First-principles data

Task: estimate the DFT-r2SCAN result for α-Mg4B2S6O25.
Answer: average volume per atom 11.3 Å³/atom

Q: What does DFT-r2SCAN give for monoclinic Y2LaC6 (C2/m, No. 12)?
A: The average volume per atom is 14.9 Å³/atom.

Task: estimate the DFT-r2SCAN result for monoclinic Au3Pt2La2 (C2/m, No. 12).
Answer: average volume per atom 22.1 Å³/atom

Task: estimate the r2SCAN+U+rVV10 result for rhombohedral SnIn2MnI6 (R3, No. 146).
Answer: average volume per atom 39.9 Å³/atom

Task: estimate the DFT-r2SCAN result for monoclinic Al6Ga2Ag (C2/c, No. 15).
Answer: average volume per atom 17.6 Å³/atom

Q: What does DFT-r2SCAN give for monoclinic PtBa3Ge3 (C2/m, No. 12)?
A: The average volume per atom is 29.6 Å³/atom.

Task: estimate the r2SCAN+U result for Rb2UCl6 (C2/m).
Answer: average volume per atom 32.8 Å³/atom

Q: What does DFT-r2SCAN give for orthorhombic Ga6Pd5 (Immm, No. 71)?
A: The average volume per atom is 15.3 Å³/atom.

Task: estimate the r2SCAN+U result for triclinic MoW3Cu4O16 (P1, No. 1).
Answer: average volume per atom 11.2 Å³/atom

Q: What does DFT-r2SCAN give for tetragonal Cu2RhMn (P4/mmm, No. 123)?
A: The average volume per atom is 12.8 Å³/atom.

Q: What does r2SCAN+U give for orthorhombic RhCoSr2O5 (Cmc21, No. 36)?
A: The average volume per atom is 12.8 Å³/atom.

Task: estimate the DFT-r2SCAN result for tetragonal GaPt6Mg (P4/mmm, No. 123).
Answer: average volume per atom 15.0 Å³/atom